Q: What does DFT-PBEsol give for the (111) surface of Mn3Rh in Pm-3m (10.3 Å film) (remark: doubtful)?
A: The mean distance to the nearest neighbour is 2.472 Å, the distance between the film's outermost nuclei is 8.288 Å and the shortest distance between two atoms is 2.451 Å.

Q: What does PBEsol+DMFT give for Ru$_3$NiCu$_3$ in No. 42?
A: The calculated band gap is 0.00 eV.